First-principles data

In the lab, CaZrO3 (Pnma) shows a Young's modulus of 180 GPa (ceramic). According to DFT (PBEsol), CaZrO3 (R3c) has a hole mass (harmonic mean over directions) of 2.030 m_e, a shear modulus (Hill average) of 75.44 GPa, a Young's modulus (Hill average) of 194.5 GPa, an elastic constant C11 of 285.6 GPa and an elastic constant C12 of 126.7 GPa.

At the optB88-vdW level, Ga2Se2S (Cm, #8) (remark: doubtful) shows a hole mass (harmonic mean over directions) of 0.838 m_e.

At the HSE06 hybrid DFT level, TlRbO (R3m, #160) (remark: doubtful) shows a hole mass (harmonic mean over directions) of 2.141 m_e.

According to DFT (PBEsol), ScAl3O6 (R-3, #148) (remark: doubtful) has a hole mass (harmonic mean over directions) of 4.246 m_e.

At the DFT-LDA level, RbCsTeF6 (P3, #143) (remark: doubtful) shows a hole mass (harmonic mean over directions) of 3.268 m_e.

At the WC level, Ce2N2S (P-3m1) (remark: doubtful) shows a hole mass (harmonic mean over directions) of 1.184 m_e.

At the SG4 level, Cd5SSe3Te (Imm2, #44) shows a hole mass (harmonic mean over directions) of 0.165 m_e.

At the r2SCAN meta-GGA level, CsRbTeSe (P3m1) shows a hole mass (harmonic mean over directions) of 1.858 m_e.

At the WC level, Cu2B2STeSe2 (C2) shows a hole mass (harmonic mean over directions) of 0.260 m_e.

At the r2SCAN meta-GGA level, ScAsS3Se (P1, #1) shows a hole mass (harmonic mean over directions) of 1.709 m_e.

According to r2SCAN meta-GGA, Ba3Sb2 (P-3m1) has a hole mass (harmonic mean over directions) of 0.315 m_e.

At the MS0 level, Nb2MgS6 (C2/m, #12) shows a hole mass (harmonic mean over directions) of 1.270 m_e.